Calculated properties

one-shot HSE06 on r2SCAN+rVV10 orbitals and geometries gives a t-Hf0.5Zr0.5O2 (101) slab in vacuum (P42/nmc, 3 cation layers) (indexed on a 3.6 × 3.6 × 5.2 Å cell, Hf and Zr in alternate planes, in-plane lattice relaxed, with areas as cut, bare) (remark: not checked against measurements) a γ_surf (mean of both faces) of 0.88 J m-2.